Computed values

Compound, Space group, Case, Theory, Result
MgCd3SeTe3, "P3m1, no. 156", "(0001) biaxial strain, ε = -1.2%", HSE06, a 4.494 Å; lattice parameter c 15.00 Å; volumetric mass density 5.209 g/cm3; average nearest-neighbor distance 2.747 Å; shortest Mg–neighbor distance in the first coordination shell 2.767 Å; distance from magnesium to the furthest atom in its first coordination sphere 2.797 Å
LaY3Co2In2, "Cm, no. 8", -, r²SCAN, a 14.99 Å; b-axis lattice constant 3.725 Å; lattice parameter c 7.068 Å; volumetric mass density 6.345 g/cm3; average nearest-neighbor distance 2.637 Å; interaxial angle β in the conventional cell 92.57 degrees
Sr2ErPt4Ga3, "P-4m2, no. 115", -, PBEsol, a 4.291 Å; lattice parameter c 11.18 Å; volumetric mass density 10.75 g/cm3; average nearest-neighbor distance 2.722 Å
MoGaO2, "R-3m, no. 166", -, r²SCAN, a 2.771 Å; lattice parameter c 20.42 Å; volumetric mass density 7.254 g/cm3; average nearest-neighbor distance 2.056 Å
TiCoCu, "I4mm, no. 107", "(001) biaxial strain, ε = +1.6%", PBEsol, a 3.081 Å; lattice parameter c 7.893 Å; volumetric mass density 7.549 g/cm3; average nearest-neighbor distance 2.507 Å; shortest Ti–neighbor distance in the first coordination shell 2.487 Å; distance from titanium to the furthest atom in its first coordination sphere 3.081 Å
Ag2BiAsSe4, "Imma, no. 74", external pressure of 3 GPa, r²SCAN, a 7.863 Å; b-axis lattice constant 8.069 Å; lattice parameter c 11.24 Å; volumetric mass density 7.593 g/cm3; average nearest-neighbor distance 2.779 Å; shortest Ag–neighbor distance in the first coordination shell 2.741 Å
Zr2HfS2Se4, "P3m1, no. 156", "(0001) biaxial strain, ε = +0.75%", r²SCAN+rVV10, a 3.764 Å; lattice parameter c 18.20 Å; volumetric mass density 5.508 g/cm3; average nearest-neighbor distance 2.634 Å; shortest Hf–neighbor distance in the first coordination shell 2.556 Å; distance from hafnium to the furthest atom in its first coordination sphere 2.682 Å
InGeP, "P6_3mc, no. 186", -, r²SCAN, a 3.667 Å; volumetric mass density 5.434 g/cm3; average nearest-neighbor distance 2.625 Å